Computed values

According to r2SCAN+rVV10, the band of the symmetric C-H stretch of CH2 bonded to C and Zn (mixed with the antisymmetric C-H stretch of CH3 bonded to C; one mode per cell) at the reacting site after the step ZnEt2 → ZnEt* + Et* on bare (111)-oriented Rh (1.0 nm² surface cell) (remark: such values missed their lab check in r2SCAN+rVV10; the product may have lower forms) has a harmonic vibrational frequency of 3014 cm⁻¹, a Morse-estimated fundamental ν01 of 2883 cm⁻¹ and a harmonic frequency of the deuterated isotopologue (D replacing H) of 2190 cm⁻¹.

According to r2SCAN, a Zn atom (bonded to 4 O; 3.84 Å from the defect) at interstitial H (charge +1; as a hydroxyl; nearest metals Ga at 2.4 Å, Zn at 2.6 Å, In at 3.0 Å, Ga at 3.1 Å and Zn at 3.3 Å) in amorphous In-Ga-Zn-O (In:Ga:Zn = 1:3:2) (remark: not checked against measurements; a learned potential made the glass; without the cell's charged background, about 0.2 eV higher per unit of positive charge; with the core hole its sign may differ) has an initial-state contribution to the Zn 1s binding energy shift from the average over Zn atoms in the defect-free film of -0.30 eV and an initial-state Zn 1s core-level binding energy shift relative to the same atom in the defect-free structure of 0.03 eV.

At the LAK on r2SCAN geometries level, a Zn atom (neighbours O at 1.95, 1.97, 2.00 and 2.12 Å; nearest metal Zn at 2.82 Å; 4.72 Å from the defect) at an O vacancy holding one H (charge 0; as H on metal; the missing O was bonded to 1 In, 2 Ga and 1 Zn; nearest metals Zn at 1.7 Å, Ga at 1.9 Å, Ga at 2.3 Å, In at 2.7 Å and Ga at 3.2 Å) in amorphous In-Ga-Zn-O (In:Ga:Zn = 1:3:6) (remark: not checked against measurements; a learned potential made the glass; it may ionize in a larger cell; the isotropic part lacks core polarization; this form is never the stable one in HSE06) shows an isotropic ⁶⁷Zn hyperfine coupling constant of 29.2 MHz, a smallest-magnitude ⁶⁷Zn A-tensor principal component of 23.6 MHz, a zinc-67 principal hyperfine parameter A of intermediate magnitude of 25.6 MHz and a ⁶⁷Zn hyperfine principal value (largest in magnitude) of 38.5 MHz.

At the r2SCAN+rVV10 level, InMe3 adsorbed on Ge(100)-(2×1), with one SH and one H on each dimer, and every SH on the same side of the row (molecularly adsorbed at 0.78 per nm²) (remark: at best metastable, as a reacted form is lower in r2SCAN+rVV10) shows an E_def(surface) of 0.04 eV, an adsorbate distortion energy of 0.06 eV, an interaction energy (E_int) of the distorted fragments, adsorbate and surface of -0.85 eV and a ΔEc,nl on adsorption (nonlocal dispersion term) of -0.33 eV.

At the PBEsol ΔSCF on r2SCAN geometries level, Bi on Al's site in rhombohedral LaAlO3 (space group R-3c) (charge 0, atom: Al with 6 O at 1.78 to 1.95 Å, 3.8 Å from the defect) (remark: such values missed their lab check, which had only other elements) shows an Al 2p BE shift vs. pristine crystal of -0.29 eV.

At the DD-RSH-CAM level, an Au(i) center in InAl3P4 (space group P-43m) (atomically ordered alloy) (remark: a lower state may be missing; spin-orbit coupling matters here, and is left out; less sure for a partly filled d or f shell; this method missed its lab check) shows a trap level Et − Ev (+1/0) of 1.87 eV, a trap depth Ec − Et (+1/0) of 0.68 eV, a trap level Et − Ev (0/−1) of 2.16 eV and a trap depth Ec − Et (0/−1) of 0.38 eV.

According to LAK on r2SCAN geometries, ZnO:Bi (P6₃mc) with [Bi] = 5.9×10²⁰ cm⁻³ (1.39% of Zn sites) (periodically doped with neutral impurities, r2SCAN cell parameters from before doping, excluding SOC) (remark: the same calculation in HSE06 missed its lab check) has a Fermi level position above the VBM of 2.363 eV, an optical band gap widening of 0.989 eV, a conduction-electron optical mass m_opt of 0.423 mₑ and a Drude plasma frequency of 1.38 eV.

According to RPBE//rev-vdW-DF2, ring scission of cyclo[C(CH)CCCHCH]* giving the open chain CHC(C)CHCHC* on Al-terminated Ni2Al3(10-11) (remark: the saddle has no imaginary mode on a rigid slab; the barrier may be too low, as DFT didn't follow the whole path) has an Ea from the adsorbed reactant of 1.34 eV.

At the RPBE on r2SCAN geometries level, a Mn(B) center in TiB2 (titanium diboride) (space group P6/mmm) shows a Mn site moment, m(Mn) of 1.66 μ_B.

At the LC-ωPBE-D3(BJ)/SMD//B3LYP-D4 with no outer waters and a literature proton hydration energy level, the aqueous equilibrium [TeO(C2H4NO2)(OH)4]⁻ ⇌ [TeO2(C2H4NO2)(OH)3]²⁻ + H⁺ (ligand, in any protonation state: glycinate) (remark: the same calculation in ωB97M-V/SMD missed its lab check; the method's mean absolute error on like measurements is 4.1 log units) shows an acid dissociation exponent at 25 °C of 14.4.

At the r2SCAN molecular dynamics level, one impact of a neutral 25 eV He atom on bare Mo(110) (incident along the normal, aimed at a point 0.1 Å from the highest Mo atom, on a line that passes 0.10 Å from Mo at the top and 1.47 Å from Mo 2.1 Å below the top, slab at 0 K, depths below the host's highest atom, negative above it) (remark: one trajectory, not a mean) shows a kinetic energy of the projectile at t = 11.8 fs of 20.97 eV, a kinetic energy of the projectile at t = 13.8 fs of 21.36 eV and a kinetic energy of the projectile at t = 15.9 fs of 21.49 eV.

At the r2SCAN+rVV10 level, OH adsorbed on GaAs(100)-(2×2), ending in As dimers with one H each (coverage 0.78 per nm², intact) (remark: at best metastable, as a reacted form is lower in r2SCAN+rVV10; a bond of the surface opens) shows an E_def(surface) of 2.73 eV, an adsorbate distortion energy of 0.01 eV, an interaction energy (E_int) of the distorted fragments, adsorbate and surface of -5.06 eV, a ΔEc,nl on adsorption (nonlocal dispersion term) of -0.05 eV, a change in zero-point energy upon adsorption of 0.13 eV and a maximum harmonic frequency of the adsorbate of 3383 cm⁻¹.